Computed values

Ge substituting for Co in B2 CoAl (Pm-3m) (1 in 16) was studied in DFT-PBEsol, where its substitution energy equals 2.7 eV.

Within hybrid DFT (HSE06), Cl substituting for I in KHBrI (Pm) (1 in 8) is found to have a substitution energy of -0.7 eV.

Ni substituting for Co in Pb2CoTeO6 (C2/m) (1 in 4) was studied in DFT-PBEsol, where its substitution energy equals 0.0 eV.

Substitutional Sb on the Cr site (Sb_Cr) (9-fold site) in Cr5B2P (Fmmm) (1 in every 20 substituted) was studied in MS-PBEl (remark: doubtful: it includes the strain energy of another functional's geometry), where its substitution energy equals 4.7 eV.

Within MS-PBEl, Fe substituting for V (8-fold site) in V3Ag2 (I4/mmm) (1 in 15) (remark: doubtful: it includes the strain energy of another functional's geometry) is found to have a substitution energy of 0.4 eV.

Within optB88-vdW, Sr substituting for Ta (site 1 of 2) in 6R-TaSe2 (R3m) (1 in 8) (remark: doubtful: it includes the strain energy of another functional's geometry) is found to have a substitution energy of 0.5 eV.

Substitutional Hg on the In site (Hg_In) (next to 2 Sb and 2 Te) in AgIn3Sb2Te2 (P-4m2) (1 in every 12 substituted) was studied in SCAN+rVV10 (remark: doubtful: it includes the strain energy of another functional's geometry), where its substitution energy equals 0.7 eV.

Pb substituting for Tl (site 1 of 2) in KNaTl2O2 (Cm) (1 in 12) was studied in WC (remark: doubtful: it includes the strain energy of another functional's geometry), where its substitution energy equals 0.4 eV.

Within DFT (r2SCAN), substitutional Cl on the Te site (Cl_Te) (site 3 of 3) in La6GeTe5 (C2/m) (1 in every 15 substituted) is found to have a substitution energy of 0.2 eV.

Within DFT-PBEsol, substitutional Zr on the Sc site (Zr_Sc) in Sc2Ru3Ni (R-3m) (1 in every 8 substituted) is found to have a substitution energy of 0.1 eV.

Substitutional In on the Ga site (In_Ga) (4-fold site) in YRh2Ga2 (Cmme) (1 in every 12 substituted) was studied in r2SCAN+SOC (remark: doubtful: it includes the strain energy of another functional's geometry), where its substitution energy equals 0.6 eV.

Within DFT-PBEsol, substitutional Ag on the Au site (Ag_Au) in Be12Au (I4/mmm) (1 in every 4 substituted) is found to have a substitution energy of 0.5 eV.

Substitutional As on the Ni site (As_Ni) in delta-Al3Ni2 (1 in every 18 substituted) was studied in N12, where its substitution energy equals 2.0 eV.

Si substituting for Sn (next to 1 Bi and 5 Sb) in Sn5BiSb4 (Fmmm) (1 in 15) was studied in PET-MAD-S 1.6 (machine-learned potential) (remark: doubtful: it relaxed to a cell whose proportions differ from the given one's by over 8%), where its substitution energy equals 0.3 eV.

Substitutional Zr on the Sc site (Zr_Sc) in ScAg3Zn2 (P6_3/mmc) (1 in every 6 substituted) was studied in DFT (r2SCAN), where its substitution energy equals 0.6 eV.

Within DFT (LDA), substitutional Hf on the La site (Hf_La) in LaNi4Si (Cmmm) (1 in every 6 substituted) (remark: doubtful: it includes the strain energy of another functional's geometry) is found to have a substitution energy of -0.2 eV.

Within DFT (r2SCAN), substitutional vanadium on the Mo site in Bi2MoO6 (P4_2/mnm) (1 in every 4 substituted) is found to have a substitution energy of 0.4 eV.

Within DFT (r2SCAN), substitutional Nb on the Zr site (Nb_Zr) in Sc4ZrRh5 (P4/mmm) (1 in every 4 substituted) is found to have a substitution energy of 1.3 eV.

Substitutional N on the O site (N_O) in Cs3TeO3F3 (R3) (1 in every 9 substituted) was studied in r2SCAN+D3(BJ)-ATM (remark: doubtful: it includes the strain energy of another functional's geometry), where its substitution energy equals 4.9 eV.

Within DFT-PBEsol, Cs substituting for Ba (6-fold site) in Ba3SeO6 (R-3) (1 in 9) is found to have a substitution energy of 4.7 eV.

Within MS0, substitutional Sn on the In site (Sn_In) in BaCa2Mg2In2 (R-3m) (1 in every 8 substituted) (remark: doubtful: it includes the strain energy of another functional's geometry) is found to have a substitution energy of -0.7 eV.

Within r2SCAN+D3(BJ), substitutional Te on the S site (Te_S) (site 1 of 5) in Sn3PtS5Se3 (Pm) (1 in every 10 substituted) is found to have a substitution energy of 0.9 eV.

Substitutional Si on the Be site (Si_Be) in α-beryllium oxide (1 in every 24 substituted) was studied in hybrid DFT (HSE06) (remark: doubtful: it includes the strain energy of another functional's geometry), where its substitution energy equals 7.5 eV.

Within vdW-DF3-opt1, Si substituting for P (site 3 of 3) in SrPt4P6 (C2/c) (1 in 24) (remark: doubtful: it includes the strain energy of another functional's geometry) is found to have a substitution energy of 0.8 eV.